{"compound": "polar Pca2₁ phase of ZrO2 with 6.25 cat.% Ce", "system": "+1% biaxially strained (001) film, disorder represented by a single Zr30Ce2O64 SQS, concerted polarization flip via Pbcm as the oxygens pass between cations from one side of their plane to the other", "method": "DFT-r2SCAN", "remark": "not checked against measurements", "barrier height for polarization switching [meV per formula unit]": 150.7, "energy difference between the reversed and initial states at fixed dopant positions [meV per formula unit]": -0.1, "spontaneous polarization Ps (half the switched charge along c) [μC/cm²]": 71.5}
{"compound": "amorphous ternary oxide containing indium and zinc in a mole ratio of 1 to 3", "system": "O atom (neighbours Zn at 1.88 Å (which has 3 O), Zn at 2.06 Å (4 O), Zn at 2.06 Å (4 O), In at 2.19 Å (6 O)), quenched structure 4, no defects, broadening of 1 eV, energy axis shifted so the ZnO peak matches experiment", "method": "r²SCAN with a full core hole", "remark": "such values missed their lab check; a learned potential made the glass", "photon energy at which the O K-edge absorption cross section first reaches 0.25 Mb [eV]": 531.96, "O K-edge XAS centroid (528–548 eV) [eV]": 538.40, "1st peak energy in O K-XANES (of 3 peaks) [eV]": 533.5, "O K-edge photoabsorption peak location (no. 2 of 3) [eV]": 536.4, "O K-edge XANES peak position (peak 3 of 3) [eV]": 546.0}
{"compound": "reduced-density amorphous InGaZnO4 (ρ = 5.24 g cm⁻³)", "system": "O atom (neighbours Ga at 1.80 Å (which has 3 O), Zn at 1.94 Å (4 O), Zn at 1.95 Å (4 O); 2.91 Å from the defect) at an O vacancy holding one H (charge +1; as H on metal; the missing O was bonded to 2 Ga and 1 Zn; nearest metals Ga at 1.7 Å, Ga at 1.8 Å, Zn at 3.4 Å, Ga at 3.9 Å and In at 3.9 Å)", "method": "LAK ΔSCF on r²SCAN geometries", "remark": "not checked against measurements; a learned potential made the glass; without the cell's charged background, about 0.2 eV higher per unit of positive charge", "O 1s core-level binding energy shift relative to the O average in the defect-free film [eV]": -0.35}
{"compound": "Hf0.5Zr0.5O2/SiO2/(001) Si heterostructure", "system": "Si atom (bonded to 3 O at 1.62 to 1.67 Å and 1 Si at 2.51 Å; 1.4 Å from the defect's centre; 2.4 Å into the amorphous SiO2 from the Si/SiO2 interface at the channel's upper face) at an O vacancy (charge 0; 2.2 Å into the amorphous SiO2 from the Si/SiO2 interface at the channel's upper face) in a stack", "method": "r²SCAN ΔSCF on HSE06 geometries", "remark": "atoms' shifts narrowly missed their lab check; one small model of the interface; the frozen core made Si's shifts 12% too large in test molecules", "Si 2p core-level shift (CLS) referenced to the same atom in the defect-free cell [eV]": -0.72}
{"compound": "antiperovskite InY3C", "system": "after r2SCAN structural relaxation", "method": "r²SCAN + Boltzmann transport with a constant relaxation time", "remark": "this method missed its lab check on Hall coefficients for a constant mean free path; its Fermi surface is small, so slight doping could change this greatly", "ordinary Hall effect (OHE) coefficient at 295 K (weak field, negative for electrons) [×10⁻¹⁰ m³/C]": -271}
{"compound": "InTi2C MAX phase", "system": "(11-20) single crystal, transport along [1-100], fully diffuse surface scattering (p = 0)", "method": "r²SCAN + a Boltzmann size-effect model", "remark": "not checked against measurements; its bulk resistivity comes from a calculation that missed its lab check", "thin-film resistivity at 295 K and 5 nm thickness [micro-ohm cm]": 16.3, "thin-film resistivity at 295 K and 10 nm thickness [micro-ohm cm]": 13.3, "thin-film resistivity at 295 K and 20 nm thickness [micro-ohm cm]": 11.3}
{"compound": "4H-silicon carbide", "system": "W substitutional on Si, 4H polytype, charge 0, spin 1, on the quasi-cubic site of Si, about C3v symmetry, nucleus: C with 4 Si at 1.88 to 1.89 Å, 4.34 Å from the atom with the most spin, mean of 6 alike", "method": "r²SCAN on HSE06 geometries", "remark": "in a test radical the isotropic part was over 25% off the all-electron value", "¹³C isotropic hyperfine parameter a_iso [MHz]": 2.48, "axial component b of the carbon-13 hyperfine tensor (A∥ = a + 2b) [MHz]": 0.34}
{"compound": "o-ZrO2 (Pca2₁, polar)", "system": "(001) film, +2% epitaxial strain", "method": "r²SCAN+rVV10", "remark": "not checked against measurements", "a lattice parameter [Å]": 5.376, "lattice parameter b [Å]": 5.162, "lattice parameter c [Å]": 5.025}